Within PBEsol ΔSCF on r2SCAN+rVV10 geometries, a surface Pt atom (bonded to 9 Pt, and to C of the adsorbate; 0.2 Å above the adsorbate-free surface's top heavy atom) beside the adsorbed product of the step AlMe2(OiPr) → AlMe(OiPr)* + Me* on clean Pt(111) (surface concentration Γ = 0.94 nm⁻²) (remark: its lab check passed, but had no case like this; the program warned about the relaxation's electronic state; the product may have lower forms) is found to have a core-level Pt 4f7/2 binding energy (from the Fermi level, calibrated to one measured line) of 71.37 eV and a core-level Pt 4f7/2 binding-energy shift (relative to the substrate's own line) of 0.31 eV. Within HSE06 ΔSCF on r2SCAN+rVV10 geometries, a Pt atom (in C8H12Pt; bonded to 3 C, and to N of the surface) of reacted Pt(MeCp)Me3 (split into C9H15Pt (on N and Si) and H (on N)) on bare β-Si3N4 (0001) surface (surface concentration Γ = 0.67 nm⁻²) (remark: its lab check passed, but had no case like this; the surface is metastable, as it has a lower form; its calibration, in a metal, may not carry over; other products may be lower; less sure for a transition metal in a compound) is found to have a core-level Pt 4f7/2 binding energy (from the vacuum level of the adsorbate-free surface, calibrated to one measured line) of 78.93 eV.